Formula & Symmetry & Method & Remark & Result \\
\hline
Fe6Co & C2/m, No. 12 & DFT-r2SCAN & - & second-order elastic constant C46 -3.2 GPa \\
Sr2Au6Ge3 & P-62m, No. 189 & DFT-r2SCAN & - & second-order elastic constant C44 5.0 GPa \\
MgTi4SnC2 & P-6m2, No. 187 & DFT-r2SCAN & - & second-order elastic constant C44 57.9 GPa \\
Sr2NiSi2 & C2/m, No. 12 & DFT-r2SCAN & - & second-order elastic constant C44 24.7 GPa \\
LaCo & R-3m, No. 166 & r2SCAN+rVV10 & - & second-order elastic constant C44 15.5 GPa; second-order elastic constant C14 4.4 GPa \\
Ti2FeCo3 & R-3m, No. 166 & DFT-r2SCAN & - & second-order elastic constant C14 34.5 GPa \\
AgInAlSe4 & I-4 & r2SCAN+rVV10 & elastically unstable & second-order elastic constant C11 29.7 GPa \\
V7Ru & Im-3m, No. 229 & DFT-r2SCAN & - & second-order elastic constant C44 24.2 GPa \\
La2Pt3InGe4 & P-4m2, No. 115 & DFT-r2SCAN & - & second-order elastic constant C44 23.6 GPa \\
Ag2GaSbTe4 & Fmm2, No. 42 & r2SCAN+rVV10 & - & second-order elastic constant C55 13.4 GPa \\
TbVO3 & P21/c, No. 14 & r2SCAN+U & - & second-order elastic constant C46 1.7 GPa \\
Mo2O4(PO4) & P212121, No. 19 & r2SCAN+U & - & second-order elastic constant C55 64.9 GPa \\